r2SCAN meta-GGA predicts that interstitial oxygen in an amorphous HfO2 stack between Ti3AlC(001) electrodes (4.0 Å deep in the electrode from interface 1, areal density 7.2×10¹³ cm⁻²) (remark: one site in one model) has a length of the O atom's shortest bond, to Al of 1.84 Å and a Bader charge of the O atom of -1.62 e.